Computed values

Q: What does MACE-MPA-0 (machine-learned potential) give for the Ag-In-Sn compound AgInSn (space group I4mm, #107)?
A: The enthalpy of formation is 0.02 eV per atom.

Q: What does PBE give for scandium cobalt boride (Sc3Co13B2) (space group P6/mmm, #191)?
A: The volume is 12.1 A^3/atom.

Task: estimate the PBE result for Pt3NiGeSi3 (space group Pm) (-1.6% biaxial strain in the (001) plane).
Answer: DOS near EF (about ±0.2 eV) 0.313 states/eV per atom, strain energy 5.963 meV/atom and mean in-plane stress (negative in compression) -3.858 GPa

Task: estimate the PBE result for indium gallium aluminum oxide (InGaAl2O6) (space group R3, #146).
Answer: ΘD (elastic) 626.1 K

Task: estimate the r2SCAN result for a sheet of MoSeTe.
Answer: orientationally averaged effective hole mass (harmonic average) 0.621 m₀

Q: What does PET-MAD-S 1.6 (machine-learned potential) give for the Y-Ru compound Y3Ru (space group Pnma, #62) (-2% (001) biaxial strain)?
A: The volume is 26.3 A^3/atom.

Task: estimate the WC result for tantalum niobium silicide (Ta2NbSi6) (space group C222, #21) (external pressure of 5 GPa).
Answer: electronic DOS g(EF) 0.345 states/eV per atom

Task: estimate the GW (G0W0@PBE) result for magnesium cadmium zinc sulfide (MgCd2ZnS4) (space group P3m1, #156).
Answer: calculated min. direct gap 2.648 eV

Task: estimate the r2SCAN result for lead mercury telluride (Pb3Hg2Te5) (space group C2/m, #12) (remark: doubtful).
Answer: DOS near EF (about ±0.2 eV) 0.216 states/eV per atom

Q: What does PBE give for LaYS3 (space group P3m1) (remark: without LO-TO splitting)?
A: The maximum zone-center phonon frequency (no LO-TO splitting) is 278 cm^-1.

Task: estimate the SevenNet-l3i5 (machine-learned potential) result for sodium calcium lanthanum selenide (Na3CaLaSe4) (space group P-43m, #215) (remark: without LO-TO splitting).
Answer: maximum zone-center phonon frequency (no LO-TO splitting) 233 cm^-1

Task: estimate the PBEsol result for CaHfNbO6Rb (space group F-43m, #216) (remark: without LO-TO splitting).
Answer: maximum zone-center phonon frequency (no LO-TO splitting) 877 cm^-1